DFT results

Calculations on Al1 Ce1 Cu4 (space group Cmmm) with DFT (r2SCAN) yield an electrons per atom (filled shells, Al 3p) of 2.6 and a band centre from the Fermi level (filled shells, Al 3p) of -2.97 eV.
Calculations on S6 Si2 Sn1 (space group C2/c) with DFT (r2SCAN) yield a hole mass (normal to the bc plane) of 0.77 m_e, a hole mass (along b) of 1.1 m_e and a hole mass (along c) of 7.4 m_e.
Calculations on Ba2CoNbO6 (space group I4/mmm) with r²SCAN+U yield a gap slope with pressure of 2.8 meV/GPa, a computed gap slope with log volume of -0.40 eV, a computed least direct gap slope with log volume of -0.56 eV, a log moment slope with log volume of 0.05 and a hydrostatic bulk modulus of 143 GPa.
With DFT (r2SCAN), we obtain for Cd1 Ce2 N2 Se2 (space group P42/nmc) a formation energy of -1.56 eV/atom.
Calculations on Ca1 Mg3 Y2 (space group P4/mmm) with DFT (r2SCAN) yield a colour CIELAB (L*) of 78, a colour CIELAB (a*) of 1, a colour CIELAB (b*) of 0.00 and a colour CIELAB (C*) of 1.
With DFT (r2SCAN), we obtain for Ag2 Sr1 Zn2 (space group I4/mmm) a mean Bader basin volume (Sr) of 20.3 Å³, a mean Bader basin volume (Ag) of 25.9 Å³ and a mean Bader basin volume (Zn) of 18.9 Å³.
With DFT (r2SCAN), we obtain for Ba1 Zn2 (space group C2/m) an electrons per atom (filled shells, Ba 5p) of 6.0, a band centre from the Fermi level (filled shells, Ba 5p) of -14.13 eV, an electrons per atom (filled shells, Zn 3d) of 10 and a band centre from the Fermi level (filled shells, Zn 3d) of -7.28 eV.
Calculations on Co1 Fe1 P2 (space group Pmn21) with DFT (r2SCAN) yield a volume of 11.2 Å³/atom.
With r²SCAN with spin–orbit coupling, we obtain for Cs2RbAsCl6 (space group Fm-3m) a valence spin splitting of 0.00 meV, a valence spin splitting coefficient α of 0.00 eV Å, a conduction spin splitting of 0.00 meV and a conduction spin splitting coefficient α of 0.00 eV Å.
Calculations on Rh2AgSn (space group Fm-3m) with DFT (r2SCAN) yield a volume of 15.9 Å³/atom.
Calculations on C26H24N2O6 (space group P-1) with r²SCAN+rVV10 yield a computed least direct gap of 1.97 eV.
With r²SCAN+rVV10, we obtain for KTcP (space group P4/nmm) an electrons per atom (filled shells, K 3p) of 6.0, a band centre from the Fermi level (filled shells, K 3p) of -15.28 eV, an electrons per atom (filled shells, Tc 4d) of 6.3, a band centre from the Fermi level (filled shells, Tc 4d) of -2.51 eV, an electrons per atom (filled shells, P 3p) of 3.8 and a band centre from the Fermi level (filled shells, P 3p) of -3.78 eV.
With DFT (r2SCAN), we obtain for Cd2 Cu1 Ga1 S4 (space group Cm) an electron density of states mass of 0.15 m_e, an effective density of conduction states at 300 K of 1.4e+18 per cm³, a distance to the next conduction band of 1.34 eV, a hole mass of 0.96 m_e, a hole density of states mass of 2.3 m_e and an effective density of valence states at 300 K of 8.6e+19 per cm³.
With r²SCAN with spin–orbit coupling, we obtain for Bi1 Fr1 O2 (space group C2/c) a valence spin splitting of 0.00 meV, a valence spin splitting coefficient α of 0.00 eV Å, a conduction spin splitting of 0.00 meV and a conduction spin splitting coefficient α of 0.00 eV Å.
With r²SCAN+rVV10, we obtain for the 121Sb Mössbauer spectrum of NaSbPo2 (space group C2/c) an isomer shift against InSb (Sb) of -4.47 mm/s, a quadrupole coupling (Sb) of -4.88 mm/s, a field gradient Vzz (Sb) of 11.1 ×10²¹ V/m² and a field gradient's asymmetry (Sb) of 0.82.
Calculations on Cr1 Mn1 V3 (space group Cmcm) with DFT (r2SCAN) yield a nearest neighbours (V–Cr) of 2.51 Å and a nearest neighbours (V–Mn) of 2.52 Å.